Simulation summary

β-Si3N4(0001) surface with 6.0 NH2 and 6.0 NH groups per nm², Xe atom (no bond to the surface) of reacted XeF2 (split into Xe (with no bond to the surface), F (with no bond to the surface) and F (on Si)), coverage 0.67 per nm² | r2SCAN+rVV10 (remark: other products may be lower) | vertical distance above the highest heavy atom of the adsorbate-free surface: 2.9 Å
AuAl in P21/m, V_Al defect, cell with β = 92° | DFT (r2SCAN) (remark: this method missed its lab check on diffusion in compounds) | E_f,eff (300 °C, stoichiometric composition): 0.79 eV
C11b WSi2(110)/C/C11b WSi2(110) junction with 7.1 C atoms/nm², listed from the bottom up, close-packed rows parallel | PBEsol + SOC + Landauer transport (remark: the same calculation in r2SCAN missed its lab check on sharp joins of pure metals; an idealized interface; sensitive to the cell, as the crystal has few channels; a lower structure may exist) | ASR (area-specific resistance): 5.94 fΩ m² | average probability of electron reflection: 44.0 % | ballistic Landauer conductance per unit area: 0.07414 ×10¹⁵ S/m²
Ru(acac) adsorbed on Ru(10-15), acac: acetylacetonate | optB88-vdW//rev-vdW-DF2 (remark: the same calculation in rev-vdW-DF2 missed its lab check) | formation energy relative to Ru(s), CH4(g), H2O(g) and H2(g): 3.26 eV
amorphous InGaZnO4 of low density (5.24 g/cm³), Zn atom (bonded to 4 O; to 5 O without the defect; 3.47 Å from the defect) at an O vacancy (charge +2; the missing O was bonded to 2 Ga and 2 Zn; nearest metals Zn at 1.8 Å, Zn at 2.5 Å, Ga at 2.5 Å, Ga at 2.6 Å and Zn at 3.5 Å) | LAK on r2SCAN geometries (remark: such values missed their lab check; a learned potential made the glass; includes a lasting rearrangement of the glass) | ⁶⁷Zn quadrupolar coupling constant C_Q: 10.6 MHz
H-adsorbed Si(100) (θ = 3.4 H/nm², clean starting surface: p(2×2), buckled dimers), removal of one surface atom as SiH2(g), 1.18 nm² cell | RPBE//r2SCAN+rVV10 (remark: not checked against measurements; an upper bound) | lowest-energy removal cost among the sites examined, any ligands taken off the surface: 5.54 eV
PH2 on the (111) surface of platinum | r2SCAN+rVV10//rev-vdW-DF2 (remark: the same calculation in rev-vdW-DF2 missed its lab check) | formation energy referenced to gas-phase PH3 and H2: -2.44 eV
rock salt GaN with Sc on 8.33% of the cation sites, stress-free, one quasi-random Ga44Sc4N48 cell | DFT (r2SCAN) (remark: the same calculation in HSE06 missed its lab check) | calculated band gap E_g (counting any defect levels): 1.27 eV
ZnHI → ZnH + I (gas phase) | CCSD(T)//ωB97X-D3(BJ) (remark: not checked against measurements) | BDE at 0 K: 3.45 eV
interstitial H at the (110) twin boundary in MnP-type NiSi, one solute atom per 0.68 nm² | RPBE (remark: not checked against measurements; the fracture surfaces are metastable) | Rice-Wang change in work of separation per solute atom, solute left in its as-cleaved position (negative if embrittling): -1.17 eV
gaseous Zr(NMe2)3⁻, singlet, anion of: tris(dimethylamido)zirconium | PBE0-D3(BJ)//ωB97X-D3(BJ) (remark: more diffuse functions might bind the anion more) | singlet–triplet splitting ΔE_ST (triplet minus singlet, no ZPE): 0.37 eV
4H-SiC, Sn_Si defect, on the 2b site with 4 C neighbours at a mean 1.89 Å | hybrid DFT (HSE06) | shortest Sn–C bond length, q = 0: 2.08 Å | distance of the Sn atom from the lattice site, charge 0: 0.01 Å